First-principles data

compound  system  method  remark  result
a-SiO2 surface, OH coverage 4.1 nm⁻²  reaction O-H* + O-Si(nPr)(OMe)2* → (O)2Si(nPr)(OMe)* + MeOH (later ligand exchange; following O-H* + Si(nPr)(OMe)3 → O-Si(nPr)(OMe)2* + MeOH; the grafted Si is bonded to one O of the surface), 1.45 nm² surface cell  r²SCAN+rVV10  this method missed its lab check on barriers; one patch of a glass that a learned potential made; the saddle covers only part of the step  energy barrier 1.21 eV; reverse activation energy from the adsorbed products 0.86 eV
amorphous HfO2 (6.7 OH/nm²) after dissociative adsorption of MoF6 to MoF5* and F* (one surface O transferred to Mo in the relaxed product)  reaction MoOF5* + H2 → MoHOF4* + HF, 1.19 nm² supercell  rev-vdW-DF2//r²SCAN+rVV10  not checked against measurements; a higher saddle may lie on the way; an unconfirmed saddle; one patch of a glass that a learned potential made; the precursor's own reaction is doubtful  reaction barrier from the adsorbed state 1.33 eV; transition-state energy referenced to the reactants at infinite separation 1.27 eV
bare copper(111)  reaction C2H5S* → C2H5* + S* at a full inhibitor layer of ethanethiol (bound by EtSH → C2H5S* + ½ H2; 6.1 per nm²), 1.48 nm² supercell  rev-vdW-DF2//r²SCAN+rVV10  r2SCAN+rVV10 missed its lab check on layers' densities and losses; a higher saddle may lie on the way; a surface atom is also pulled from its site  energy barrier 1.14 eV
otherwise H-terminated Si(001)-(2×1) with rebonded SB steps  reaction GeCl2(g) → GeCl2* (addition to dangling bonds; the Ge atom bridges the two sites) at the two atoms of the upper terrace's last dimer (bare Si and bare Si), 4.73 nm² surface cell  r²SCAN+rVV10  this method missed its lab check on barriers; a lower path may exist  energy barrier measured from the adsorbed state 0.34 eV; apparent barrier referenced to separated reactants -1.05 eV; reverse barrier 0.86 eV
F-terminated Si0.5Ge0.5(100)-(2×1) surface with one F per dimer atom  etch step (*Ge)(*Si)SiF2 + HF(g) → (*Si)SiF3 + *GeH (HF breaking the Si-Ge back bond; once the site has reacted with 1 F2), initial bond lengths of one Si at the site: Si–F 1.59 and 1.59 Å, Si–Si 2.34 Å, Si–Ge 2.38 Å, 1.22 nm² surface cell  RPBE//r²SCAN+rVV10  r2SCAN+rVV10 missed its lab check on barriers; one random arrangement of the alloy  energy barrier from the adsorbed state 1.44 eV; energy of the TS referenced to the separated reactants 1.36 eV; reverse barrier 1.80 eV
hydroxylated anatase TiO2(001), with 4.7 terminal OH per nm²  reaction O-H* + Ti(OiPr)4 → O-Ti(OiPr)3* + iPrOH (first ligand exchange), 1.28 nm² cell  rev-vdW-DF2//r²SCAN+rVV10  r2SCAN+rVV10 missed its lab check on barriers; a barrierless path may exist; a lower path may exist  energy barrier measured from the adsorbed state 0.23 eV; apparent barrier referenced to separated reactants -1.18 eV; reverse activation energy from the adsorbed products 0.07 eV; max(E_j − E_i) over all states i and later states j of the reaction path, including the desorbed state 0.91 eV
bare β-Si3N4(0001)  reaction HfCl3* → HfCl2* + Cl* (further dissociation; following HfCl4 → HfCl3* + Cl*; the grafted Hf is bonded to three N of the surface), 1.50 nm² cell  HSE06-D3(BJ)//r²SCAN+rVV10  not checked against measurements  energy barrier 0.54 eV; reverse barrier 0.20 eV
fully strained Si0.75Ge0.25(001)-(2×1) on the Si lattice, H-covered, in-plane strain −1.0%  reaction H* + H* → H2(g) (recombinative desorption) at neighbouring atoms of two dimers in one row (Si-H and Ge-H), 2.36 nm² surface cell  r²SCAN+rVV10  this method missed its lab check on barriers; one random arrangement of the alloy  energy barrier 2.03 eV; reverse activation energy from the adsorbed products 0.03 eV; max(E_j − E_i) over all states i and later states j of the reaction path, including the desorbed state 2.05 eV
rutile SnO2(110), hydroxylated with 4.7 terminal OH/nm² and 4.7 bridging OH/nm²  reaction O-H* + O-InMe2* → (O)2InMe* + CH4 (later ligand exchange; following O-H* + InMe3 → O-InMe2* + CH4; the grafted In is bonded to one O and one OH of the surface), 1.29 nm² surface cell  r²SCAN+rVV10  this method missed its lab check on barriers; sensitive to the slab's thickness  energy barrier 1.13 eV; reverse activation energy from the adsorbed products 1.68 eV
AlN (0001) face covered with adsorbed hydrogen  reaction SiH4(g) + H* → SiH3* + H2(g) (exchange with a surface group; the molecule's H atom bonds to the surface group's H atom, and the rest of the molecule stays on the surface) at a surface Al atom, H coverage of 3/4 monolayer, surface supercell of 1.00 nm²  rev-vdW-DF2//r²SCAN+rVV10  not checked against measurements  energy barrier measured from the adsorbed state 1.09 eV; apparent barrier referenced to separated reactants 0.25 eV; reverse activation energy from the adsorbed products 0.98 eV
MgF2(110)  ligand transfer F* + Hhfac → hfac* + HF, which hands hfac to a top Mg atom (originally bonded to 5 F), 1.58 nm² surface cell  HSE06-D3(BJ)//r²SCAN+rVV10  r2SCAN+rVV10 missed its lab check on barriers; a lower path may exist; the products lie above the transition state; the saddle covers only part of the step  activation energy from the initial state 0.40 eV; energy of the TS referenced to the separated reactants -0.86 eV
bare W(110)  reaction pyrrole → NC4H4* + H* (by N-H scission), 1.13 nm² cell  rev-vdW-DF2//r²SCAN+rVV10  r2SCAN+rVV10 missed its lab check on barriers  reaction barrier from the adsorbed state 1.03 eV; transition-state energy referenced to the reactants at infinite separation -1.34 eV
(110) surface of niobium carrying 4.9 Cl per nm² on the terrace  etch step *NbCl3 + *Cl → NbCl4(g) (the Nb is an adatom, and takes Cl from the terrace), 1.23 nm² surface cell  rev-vdW-DF2//r²SCAN+rVV10  not checked against measurements  reaction barrier 0.79 eV; reverse activation energy from the adsorbed products 0.43 eV
bare (100) face of TiN  reaction Ru(EtCp)(dmpd) → C14H19Ru* + H* (by C-H scission, with the H going to the surface's N; Ru(EtCp)(dmpd) = (2,4-dimethylpentadienyl)(ethylcyclopentadienyl)ruthenium), 1.16 nm² supercell  optB88-vdW//r²SCAN+rVV10  r2SCAN+rVV10 missed its lab check on barriers  reaction barrier from the adsorbed state 1.19 eV; transition-state energy referenced to the reactants at infinite separation 0.00 eV
a-Al2O3 with 7.2 F/nm²  ligand transfer F* + TiCl4 → Cl* + TiFCl3, which hands Cl to a top Al atom (originally bonded to 2 O and 2 F), 1.11 nm² surface cell  rev-vdW-DF2//r²SCAN+rVV10  r2SCAN+rVV10 missed its lab check on barriers; a higher saddle may lie on the way; a lower path may exist; much of the barrier may be the way back from a partly reacted state; one patch of a glass that a learned potential made; the surface is metastable, as it has a lower form  energy barrier from the adsorbed state 0.66 eV; energy of the TS referenced to the separated reactants -0.04 eV; reverse activation energy from the adsorbed products 0.67 eV; largest cumulative energy rise from any state to a later one on the reaction and desorption pathway 0.75 eV
amorphous MoO3 with 4.1 × 10¹⁴ OH/cm² (model of Mo native oxide)  reaction O-H* + Ru(EtCp)(NC4H4) → O-Ru(NC4H4)* + EtCpH (Ru(EtCp)(NC4H4) = (ethylcyclopentadienyl)(pyrrolyl)ruthenium), 1.46 nm² supercell  optB88-vdW//r²SCAN+rVV10  r2SCAN+rVV10 missed its lab check on barriers; one patch of a glass that a learned potential made  reaction barrier from the adsorbed state 1.36 eV; transition-state energy referenced to the reactants at infinite separation -0.18 eV